Calculated properties

Formula, System, Theory, Remark, Result
"Zr–O bond scission in ZrF₃-OZr(OH)₃, a molecular model of ZrO₂, via acidic hydrolysis with H₃O⁺ in water", "hydrolysis reaction, 3 additional explicit waters, etchant concentration 1 mol/L", r²SCAN-D4/SMD//B3LYP-D4, "this method missed its lab check; includes the metal's uptake of water; the metal may hold too few waters; forms with a further bridge, which can be much lower, were left out", "Gibbs energy of the reactant complex relative to the separated reactants (25 °C) -109.1 kJ/mol; Gibbs energy of the transition state relative to the separated reactants (Zr-O breaks, 25 °C) -58.6 kJ/mol; Gibbs energy of the product complex relative to the separated reactants (25 °C) -82.1 kJ/mol"
cleavage by OH⁻ in water of the Si–N bond of a corner Si(OH)-NH unit in the silicon nitride cage cluster Si₄(NH)₆ with its remaining corners capped by H, "plus 3 explicit H2O, etchant conc. 1 M, proceeding associatively", ωB97M-V/C-PCM//B3LYP-D4, this method missed its lab check, "Gibbs energy of the reactant complex relative to the separated reactants (25 °C) -8.5 kJ/mol; Gibbs energy of the first transition state relative to the separated reactants (Si-O forms and H transfer, 25 °C) 55.2 kJ/mol; Gibbs energy of the intermediate relative to the separated reactants (adduct, 25 °C) 25.1 kJ/mol; Gibbs energy of the second transition state relative to the separated reactants (Si-N breaks and 2 H transfers, 25 °C) 36.2 kJ/mol; Gibbs energy of the product complex relative to the separated reactants (25 °C) -96.9 kJ/mol"
the aqueous cleavage of the Si-N bond of Si(NH2)(OH)2-N(SiH3)2 (a cluster model of silicon nitride) by HF with H3O⁺, "3 further explicit waters, etchant at 1 mol/L, its parts already together, associative path", ωB97M-V/SMD//B3LYP-D4, this method missed its lab check, "Gibbs energy of the reactant complex relative to the separated reactants (25 °C) -14.5 kJ/mol; Gibbs energy of the first transition state relative to the separated reactants (Si-F forms and H transfer, 25 °C) -3.6 kJ/mol; Gibbs energy of the first intermediate relative to the separated reactants (adduct, 25 °C) -41.5 kJ/mol; Gibbs energy of the second transition state relative to the separated reactants (H transfer, 25 °C) -15.8 kJ/mol; Gibbs energy of the second intermediate relative to the separated reactants (adduct, 25 °C) -53.2 kJ/mol; Gibbs energy of the third transition state relative to the separated reactants (Si-N breaks, 25 °C) -39.0 kJ/mol"
the aqueous cleavage of the Si-N bond of Si(NH2)3-NHSi(NH2)3 (a cluster model of silicon nitride) by HF with H3O⁺, "3 further explicit waters, etchant at 1 mol/L, its parts already together, associative path", ωB97M-V/SMD//B3LYP-D4, this method missed its lab check, "Gibbs energy of the reactant complex relative to the separated reactants (25 °C) -78.4 kJ/mol; Gibbs energy of the first transition state relative to the separated reactants (Si-F forms, 25 °C) -61.0 kJ/mol; Gibbs energy of the first intermediate relative to the separated reactants (adduct, 25 °C) -123.4 kJ/mol; Gibbs energy of the second transition state relative to the separated reactants (H transfer, 25 °C) -96.2 kJ/mol; Gibbs energy of the second intermediate relative to the separated reactants (adduct, 25 °C) -133.2 kJ/mol; Gibbs energy of the third transition state relative to the separated reactants (Si-O forms, 25 °C) -82.0 kJ/mol"
the aqueous cleavage of the Si-H bond of Si(SiH3)(NH2)(OH)-H (a cluster model of silicon with nitrogen) by water, "3 further explicit waters, in pure water, associative path", ωB97M-V/C-PCM//B3LYP-D4, this method missed its lab check, "Gibbs energy of the reactant complex relative to the separated reactants (25 °C) 19.3 kJ/mol; Gibbs energy of the first transition state relative to the separated reactants (Si-O forms and 2 H transfers, 25 °C) 64.2 kJ/mol; Gibbs energy of the intermediate relative to the separated reactants (adduct, 25 °C) -5.7 kJ/mol; Gibbs energy of the second transition state relative to the separated reactants (Si-H breaks and 2 H transfers, 25 °C) 84.4 kJ/mol; Gibbs energy of the product complex relative to the separated reactants (25 °C) -92.0 kJ/mol"
H₃PO₄-mediated Si–N bond cleavage in the Si(OH)₃-NHSiH₃ cluster model of SiN_x in water, "plus 3 explicit H2O, etchant conc. 1 M, proceeding associatively", PBE0-D3(BJ)/SMD//B3LYP-D4, this method missed its lab check, "Gibbs energy of the reactant complex relative to the separated reactants (25 °C) 17.3 kJ/mol; Gibbs energy of the first transition state relative to the separated reactants (Si-O forms, 25 °C) 39.0 kJ/mol; Gibbs energy of the intermediate relative to the separated reactants (adduct, 25 °C) 2.2 kJ/mol; Gibbs energy of the second transition state relative to the separated reactants (Si-N breaks, 25 °C) 18.0 kJ/mol; Gibbs energy of the product complex relative to the separated reactants (25 °C) -43.1 kJ/mol"
the aqueous cleavage of the B-O bond of [B(OH)F2-OSiH3]⁻ (a cluster model of borosilicate glass) by water, "3 further explicit waters, in pure water, dissociative path", PBE0-D3(BJ)/SMD//B3LYP-D4, this method missed its lab check, "Gibbs energy of the reactant complex relative to the separated reactants (25 °C) 11.8 kJ/mol; Gibbs energy of the intermediate relative to the separated reactants (with the bond broken and nothing in its place, 25 °C) 79.8 kJ/mol; Gibbs energy of the product complex relative to the separated reactants (25 °C) 21.8 kJ/mol"
aqueous cleavage of the Si-H bond of Si-H on the dimer of a nine-atom cage cut from Si(100) and capped with H (a cluster model of silicon) by HF, "1 M etchant, +3 explicit H2O, direct reaction, no adduct formed", LC-ωPBE-D3(BJ)/SMD//B3LYP-D4, this method missed its lab check, "Gibbs energy of the reactant complex relative to the separated reactants (25 °C) 26.3 kJ/mol; Gibbs energy of the transition state relative to the separated reactants (Si-F forms, Si-H breaks and 3 H transfers, 25 °C) 129.2 kJ/mol; Gibbs energy of the product complex relative to the separated reactants (25 °C) -16.7 kJ/mol"
the aqueous cleavage of the Ge-Sn bond of GeH3-SnH3 (a cluster model of GeSn) by water, "3 further explicit waters, in pure water, direct path with no adduct", ωB97M-V/C-PCM//B3LYP-D4, this method missed its lab check, "Gibbs energy of the reactant complex relative to the separated reactants (25 °C) 34.9 kJ/mol; Gibbs energy of the intermediate relative to the separated reactants (with the bond broken and a new group on the center, 25 °C) 147.1 kJ/mol; Gibbs energy of the second transition state relative to the separated reactants (H transfer, 25 °C) 142.5 kJ/mol; Gibbs energy of the product complex relative to the separated reactants (25 °C) 58.8 kJ/mol"
aqueous cleavage of the Si-O bond of Si(CH2NH2)(OH)2-OSiH3 (a cluster model of a low-k film or a silane's monolayer) by HF2⁻, "plus 3 explicit H2O, etchant conc. 1 M, proceeding associatively", ωB97M-V/SMD//B3LYP-D4, this method missed its lab check, "Gibbs energy of the reactant complex relative to the separated reactants (25 °C) -36.1 kJ/mol; Gibbs energy of the first transition state relative to the separated reactants (Si-F forms, 25 °C) -22.0 kJ/mol; Gibbs energy of the intermediate relative to the separated reactants (adduct, 25 °C) -42.6 kJ/mol; Gibbs energy of the second transition state relative to the separated reactants (Si-O breaks, 25 °C) 6.3 kJ/mol; Gibbs energy of the product complex relative to the separated reactants (25 °C) -20.6 kJ/mol"
Si-Si oxidation in SiH₂(OH)-Si(GeH₃)₃ (SiGe model cluster) by H₂O₂(aq), "3 additional explicit water molecules, 1 M etchant, stepwise oxidation", ωB97M-V/SMD//B3LYP-D4, this method missed its lab check, "Gibbs energy of the reactant complex relative to the separated reactants (25 °C) 21.8 kJ/mol; Gibbs energy of the first intermediate relative to the separated reactants (adduct, 25 °C) 83.8 kJ/mol; Gibbs energy of the second intermediate relative to the separated reactants (adduct, 25 °C) 38.6 kJ/mol; Gibbs energy of the third transition state relative to the separated reactants (Si-O forms, Si-Si breaks, O-O breaks and 2 H transfers, 25 °C) 97.7 kJ/mol; Gibbs energy of the product complex relative to the separated reactants (25 °C) -483.5 kJ/mol"
aqueous oxidation of the Si-C bond of Si(OSiH3)3-CH3 (a cluster model of a low-k organosilicate) by peracetic acid, "3 additional explicit water molecules, 1 M etchant, stepwise oxidation", PBE0-D3(BJ)/SMD//B3LYP-D4, this method missed its lab check, "Gibbs energy of the reactant complex relative to the separated reactants (25 °C) 26.0 kJ/mol; Gibbs energy of the intermediate relative to the separated reactants (adduct, 25 °C) 94.7 kJ/mol; Gibbs energy of the second transition state relative to the separated reactants (C-O forms, Si-C breaks, O-O breaks and H transfer, 25 °C) 151.5 kJ/mol; Gibbs energy of the product complex relative to the separated reactants (25 °C) -307.6 kJ/mol"
cleavage of the Ge–Si bond by aqueous OH⁻ in the Ge(SiH₃)₃-SiH₃ cluster model of SiGe, "1 M etchant, +3 explicit H2O, direct reaction, no adduct formed", LC-ωPBE-D3(BJ)/SMD//B3LYP-D4, this method missed its lab check, "Gibbs energy of the reactant complex relative to the separated reactants (25 °C) 33.5 kJ/mol; Gibbs energy of the intermediate relative to the separated reactants (with the bond broken and a new group on the center, 25 °C) 139.4 kJ/mol; Gibbs energy of the second transition state relative to the separated reactants (H transfer, 25 °C) 145.6 kJ/mol; Gibbs energy of the product complex relative to the separated reactants (25 °C) 48.6 kJ/mol"
the aqueous cleavage of the Si-N bond of Si(NHSiH3)2F-NHSiH3 (a cluster model of silicon nitride) by water (helped by H3PO4), "3 further explicit waters, etchant at 1 mol/L, associative path", ωB97M-V/SMD//B3LYP-D4, this method missed its lab check, "Gibbs energy of the reactant complex relative to the separated reactants (25 °C) 30.1 kJ/mol; Gibbs energy of the first intermediate relative to the separated reactants (adduct, 25 °C) 35.7 kJ/mol; Gibbs energy of the second transition state relative to the separated reactants (2 H transfers, 25 °C) 39.2 kJ/mol; Gibbs energy of the second intermediate relative to the separated reactants (adduct, 25 °C) 6.8 kJ/mol; Gibbs energy of the third transition state relative to the separated reactants (H transfer, 25 °C) 36.2 kJ/mol; Gibbs energy of the third intermediate relative to the separated reactants (adduct, 25 °C) 10.4 kJ/mol"
"breaking of the Si-O bond in a cluster model of SiGe oxide, SiF₃-OGe(OH)₃, on reaction with H₃PO₄ in the aqueous phase", "plus 3 explicit H2O, etchant conc. 1 M, proceeding associatively", ωB97M-V/C-PCM//B3LYP-D4, this method missed its lab check, "Gibbs energy of the reactant complex relative to the separated reactants (25 °C) 14.2 kJ/mol; Gibbs energy of the first intermediate relative to the separated reactants (adduct, 25 °C) 15.4 kJ/mol; Gibbs energy of the second transition state relative to the separated reactants (Si-O forms, 25 °C) 27.8 kJ/mol; Gibbs energy of the second intermediate relative to the separated reactants (adduct, 25 °C) 14.1 kJ/mol; Gibbs energy of the third transition state relative to the separated reactants (H transfer, 25 °C) 34.9 kJ/mol; Gibbs energy of the third intermediate relative to the separated reactants (adduct, 25 °C) 24.3 kJ/mol"
"aqueous cleavage of the In-O bond of In(OH)2(H2O)-OGa(OH)2(H2O) (a cluster model of an oxide of In, Ga, Zn or Sn, such as IGZO or ITO) by HF with H3O⁺", "3 extra explicit H2O, [preassociated etchant] = 1 M, via initial coordination of the entering group to the metal", ωB97M-V/C-PCM//B3LYP-D4, "this method missed its lab check; includes the metal's uptake of water; the metal may hold too few waters; forms with a further bridge, which can be much lower, were left out", "Gibbs energy of the reactant complex relative to the separated reactants (25 °C) -124.9 kJ/mol; Gibbs energy of the first transition state relative to the separated reactants (In-F forms, 25 °C) -104.1 kJ/mol; Gibbs energy of the intermediate relative to the separated reactants (with the bond whole and a new group other than water on the metal, 25 °C) -148.6 kJ/mol; Gibbs energy of the second transition state relative to the separated reactants (In-O breaks, 25 °C) -84.4 kJ/mol; Gibbs energy of the product complex relative to the separated reactants (25 °C) -131.4 kJ/mol"